strontium orthostannate (space group Cmce), rhodium substituting for tin (RhSn), 1 in 4 by DFT (PBEsol) => substitution energy 3.19 eV
MgScSe2 (space group P-3m1), S substituting for Se (next to 3 Mg and 3 Sc), 1 in 18 by DFT (r2SCAN) => substitution energy -0.39 eV
Mg2CdZnSe4 (space group I-42m), iodine substituting for selenium (ISe), 1 in 16 by DFT (LDA) (remark: doubtful: it includes the strain energy of another functional's geometry) => substitution energy 1.28 eV
BaSi4O9 (space group P-6c2), titanium substituting for silicon (TiSi) (4-fold site), 1 in 8 by DFT (PBEsol) => substitution energy -0.18 eV
monoclinic zirconium dioxide, nickel substituting for zirconium (NiZr), 1 in 8 by optB88-vdW (remark: doubtful: it includes the strain energy of another functional's geometry) => substitution energy 10.22 eV
TiNbC (space group R3m), phosphorus substituting for carbon (PC) (site 2 of 2), 1 in 8 by hybrid DFT (HSE06) (remark: doubtful: it includes the strain energy of another functional's geometry) => substitution energy 0.89 eV
cubic Laves phase NbCr2, tantalum substituting for chromium (TaCr), 1 in 16 by SCAN (remark: doubtful: it includes the strain energy of another functional's geometry) => substitution energy 0.24 eV
La8RuIrPt2 (space group P2/m), Ga substituting for Pt, 1 in 8 by hybrid DFT (HSE06) => substitution energy 2.28 eV
Au7Al3 (space group P63mc), cadmium substituting for aluminum (CdAl), 1 in 12 by DFT (r2SCAN) => substitution energy 0.67 eV
Ni2AgTe3 (space group P-3m1), sulfur substituting for tellurium (STe), 1 in 18 by hybrid DFT (HSE06) (remark: doubtful: it includes the strain energy of another functional's geometry) => substitution energy -0.20 eV
chalcopyrite silver aluminum telluride, iridium substituting for silver (IrAg), 1 in 10 by hybrid DFT (HSE06) (remark: doubtful: it includes the strain energy of another functional's geometry) => substitution energy 2.34 eV
Pd5Cu5B2 (space group F-43m), carbon substituting for boron (CB), 1 in 4 by DFT (PBEsol) => substitution energy 2.14 eV
Ru3Ni (space group P-6m2), copper substituting for nickel (CuNi), 1 in 9 by hybrid DFT (HSE06) (remark: doubtful: it includes the strain energy of another functional's geometry) => substitution energy -0.01 eV
VRuGa (space group I4mm), molybdenum substituting for vanadium (Mo_V), 1 in 9 by MACE-MPA-0 (machine-learned potential) => substitution energy 0.62 eV
CdI2-type tin diselenide, molybdenum substituting for tin (MoSn), 1 in 9 by r2SCAN+rVV10 => substitution energy 0.83 eV
Sr2Rh4BiSb3 (space group C222), arsenic substituting for antimony (AsSb) (5-fold site), 1 in 9 by AM05 (remark: doubtful: it includes the strain energy of another functional's geometry) => substitution energy -0.12 eV